Si with 4 Si atom(s) removed and 1 B atom(s) added (charge state −2, configuration 456369) by DFT-r2SCAN => total energy change from the initial state -1.82 eV